Computed values

formula; symmetry; system; method; remark; result
Au4Cu3; I4/mmm, no. 139; (105) surface; r²SCAN; -; specific surface energy 1.1 J/m2
HgMg3S4; I-42m, no. 121; (001) surface; r2SCAN+rVV10; -; specific surface energy 0.8 J/m2
Mg4ZnSe5; R3m; (11-20) surface; r2SCAN+rVV10; -; specific surface energy 0.6 J/m2
MgSr2BaSi2O8; P-3m1, no. 164; -; r2SCAN+rVV10; -; magnetic moment 0.0 Bohr magnetons per atom
In2Mg2Ba; I4/mmm, no. 139; (103) surface; RPBE; -; RPBE-calculated oxygen adsorption energy ΔE_O* -0.83 eV
CaB4; P4/mbm, no. 127; (211) surface; LDA; -; WF 4.3 eV
BiIn5; P-1, no. 2; no spin; r²SCAN; -; "ρ_calc 7.72 g/cm3; atomisation energy per atom 2.38 eV per atom; DOS at the Fermi level 0.497 per eV per atom"
Mn11Pd21; P4/mmm; (111) surface; r²SCAN; on the MnPd3 side of (111), S next to Mn and Pd, H to Pd; H2S dissociated-state energy with the fragments next to each other (r2SCAN meta-GGA) -1.54 eV